Crystal & Space group & Case & Method & Remark & Result \\
\hline
ScWO4 & Cmmm & at 300 K & r2SCAN+U & - & median phonon group velocity (heat-carrying modes, κ_max direction) 3.3 km/s; median relaxation time of heat-carrying phonons along the highest-κ direction 7.8 ps \\
Ba3FeS5 & Pnma & at 300 K & r2SCAN+rVV10 & metallic, and in good metals electrons carry most of the heat; the lattice part leaves out scattering by electrons, so may be too high & lattice thermal conductivity along the a axis within a single 100 nm grain 0.50 W m⁻¹ K⁻¹; κL along b in a single 100 nm grain 0.66 W m⁻¹ K⁻¹; single-grain lattice thermal conductivity κl (c axis, 100 nm grain) 0.47 W m⁻¹ K⁻¹ \\
ErAuPb & F-43m & - & DFT (r2SCAN) & - & dω_max/dP 3.0 cm-1/GPa; Grueneisen coefficient of the highest-lying vibrational mode 2.10; min. Grüneisen γ (modes ≥ 50 cm-1) 1.9; bulk modulus (K) 84 GPa \\
BaBAsO5 & P3121 & - & DFT (r2SCAN) & - & vibrational free energy F_vib at T = 50 K 85 meV per atom; vibrational free energy F_vib at T = 100 K 83 meV per atom; vibrational free energy F_vib at T = 200 K 73 meV per atom; vibrational free energy F_vib at T = 298 K 57 meV per atom; vibrational free energy F_vib at T = 600 K -26 meV per atom; vibrational free energy F_vib at T = 1000 K -187 meV per atom \\